[binary-encounter-Bethe (BEB) theory on Hartree-Fock orbitals with an ωB97M-V threshold] gaseous MoCl(PMe3), name: chloro(trimethylphosphine)molybdenum (remark: not checked against measurements; Hartree-Fock's electronic state may differ from DFT's): total electron impact ionisation cross-section at 8 eV = 0.146 Å², total electron impact ionisation cross-section at 10 eV = 0.688 Å², total electron impact ionisation cross-section at 12 eV = 1.97 Å², total electron impact ionisation cross-section at 15 eV = 4.53 Å², total electron impact ionisation cross-section at 20 eV = 9.10 Å², total electron impact ionisation cross-section at 30 eV = 15.4 Å²
[RPBE//r2SCAN+rVV10] (2×1)-reconstructed Si(100) carrying one I on every dimer atom, etch step (*Si)2(*SiI)SiI + I2(g) → (*Si)2SiI2 + *SiI2 (I2 breaking the Si-Si dimer bond), 1.18 nm² cell (remark: not checked against measurements; a ligand bridges two atoms, which the equation doesn't show; includes the strain of a crowded layer; other bonds change too): ΔE from the separated reactants to the product = 3.34 eV